DFT results

At the LDA level, a sheet of GeTe (remark: doubtful) shows a conduction-band effective mass of 0.10 mₑ.